Calculated properties

When Lu₆HfO₁₁ (Cmc2₁) is calculated with PBE0 (remark: without LO-TO splitting), the top optical phonon is 651 cm⁻¹. When MoNS (P6₃/mmc) is calculated with r2SCAN+rVV10, the net moment is 0.00 μB per atom. We ran r2SCAN+U on Na₂MgMnF₆ (Pna2₁) and found that its energy of formation is -3.25 eV per atom. We ran r2SCAN+rVV10 on K2Li2Ba4Ag4Po3Te9 (P1) and found that its calculated least direct gap is 0.76 eV. When MgInAlSnSb₄ (I4̄) is calculated with DFT (r2SCAN), the energy of formation is -0.24 eV per atom. We ran hybrid DFT (HSE06) on PbSc2Se4 (P2/m) and found that its calculated least direct gap is 2.03 eV and its density is 5.42 g/cm³. Experimentally, PbSc2Se4 (orthorhombic) has a density of 5.9808 g/cm³ (calculated from X-ray cell). When NaCu₃O₂ (Ibam) (temperature: 900, bands: hse06, carriers: electrons, doping: 19) is calculated with strained cells' stresses (r2SCAN+U), the longitudinal modulus, as AMSET was given it is 113 GPa. We ran DFT (r2SCAN) on Rb₂CdZn₂GeTe₆ (C2/c) (temperature: 300) and found that its lattice thermal conductivity along c at 300 K by the Boltzmann equation in r2SCAN is 0.21 W/(m K). When AgVO₃(101̄4) (R3c) is calculated with r2SCAN+rVV10, the surface energy is 0.66 J/m². When ScZr₅Ni₃ (Fmmm) is calculated with DFT (r2SCAN), the energy of formation is -0.29 eV per atom. When Ba₁₁CdTe₄O₂₄ (I4₁/a) is calculated with r2SCAN+rVV10, the bulk modulus is 102 GPa. When ordered In₀.₅Ga₀.₅As₀.₅P₀.₅ (R3m) is calculated with r2SCAN+rVV10, the net moment is 0.00 μB per atom. When SrNi₂Si(101̄7) (R3̄m) (no spin) is calculated with DFT (r2SCAN), the work function is 2.74 eV. When antiperovskite La₃InO (Pm3̄m) (spin-orbit: if heavy) is calculated with anisotropic Eliashberg theory in r2SCAN, the superconducting temperature by anisotropic Eliashberg theory in r2SCAN, with any correction for spin-orbit coupling is 0.0 K. We ran DFT (r2SCAN) on Co₄Cr₂O₉(011̄2) (P321) and found that its ionization potential is 5.40 eV. We ran hybrid DFT (HSE06) on ThTc2H6 (Pnma) and found that its calculated band gap is 0.26 eV. When SrMn₂O₃ (Immm) (element: O) is calculated with harmonic phonons (r2SCAN+U, with PBEsol+U's Born charges), the root-mean-square displacement of O along one axis at 0 K by r2SCAN+U is 0.061 Å and the root-mean-square displacement of O along one axis at 298 K by r2SCAN+U is 0.093 Å. When AlVS₄(110) (I222) is calculated with r2SCAN+rVV10, the surface energy is 0.14 J/m². When NiSi3P4 (I-42m) is calculated with DFT (r2SCAN), the shear modulus is 70 GPa and the Young's modulus is 176 GPa. We ran hybrid DFT (HSE06) on Be₂NOF₅ (P2₁2₁2₁) and found that its calculated least direct gap is 5.64 eV. When CaBi₂O₄ (P4₂/mbc) is calculated with r2SCAN+rVV10, the energy of formation is -1.87 eV per atom. When chalcopyrite ZnGeAs₂ is calculated with DFT (r2SCAN), the density is 5.30 g/cm³, the energy above competing phases is -61 meV/atom and the cohesive energy is 2.99 eV/atom. Experimentally, ZnGeAs2 (I-42d) has a density of 5.32 g/cm³ (chalcopyrite). We ran DFT (r2SCAN) on Fe₄Co₃Sn (R3̄m) and found that its density is 8.46 g/cm³, its energy above competing phases is 195 meV/atom, its cohesive energy is 4.48 eV/atom and its states at Fermi level is 0.69 per eV per atom. We ran DFT (r2SCAN) on Sr₂Ti₃O₈ (Cmm2) and found that its density is 4.82 g/cm³, its energy above competing phases is 33 meV/atom and its cohesive energy is 6.50 eV/atom. We ran HSEsol on CaLa₂Se₄ (I4̄2d) and found that its net moment is 0.00 μB per atom. We ran DFT (r2SCAN) on TiSnF₆(11̄1) (P1) (remark: may be polar) and found that its surface energy is 0.39 J/m². When ordered Ga₂Te₁.₇₅Se₁.₂₅(001) (P1) is calculated with r2SCAN+rVV10 (remark: may be polar), the surface energy is 0.55 J/m². We ran DFT (r2SCAN) on Pd₁₂P₂H₅ (Pmm2) and found that its Young's modulus is 132 GPa. When CsMoF₄ (P2₁/c) is calculated with DFT (r2SCAN), the bulk modulus is 32 GPa. When ordered CdSb₀.₂₅P₀.₇₅ (Pc) is calculated with r2SCAN+rVV10, the bulk modulus is 64 GPa. When SnGeSi₄ (P3̄m1) is calculated with hybrid DFT (HSE06), the calculated least direct gap is 0.75 eV. We ran r2SCAN+U on Cu3V2O8 (P21/c) (remark: without scattering by spins) and found that its lattice thermal conductivity along a at 300 K by the Boltzmann equation in r2SCAN+U is 6.95 W/(m K), its lattice thermal conductivity along b at 300 K by the Boltzmann equation in r2SCAN+U is 7.50 W/(m K), its lattice thermal conductivity along c at 300 K by the Boltzmann equation in r2SCAN+U is 4.22 W/(m K), its lattice thermal conductivity in its best direction at 300 K by the Boltzmann equation in r2SCAN+U is 7.50 W/(m K) and its mean lattice thermal conductivity with one isotope of each element at 300 K by the Boltzmann equation in r2SCAN+U is 5.79 W/(m K).